Computed values

We ran DFT-PBEsol on ordered Cd₀.₂₅Mg₀.₇₅O (Cmmm) (remark: without LO-TO splitting) and found that its highest zone-center phonon frequency is 569 cm-1.
We ran DFT-PBEsol on SrPdMg (P-6m2) (constrained to the SrPdIn lattice) and found that its resistivity times mean free path, ρλ (in the basal plane) is 14.69 10⁻¹⁶ Ω m² and its resistivity times mean free path, ρλ (along c) is 23.24 10⁻¹⁶ Ω m².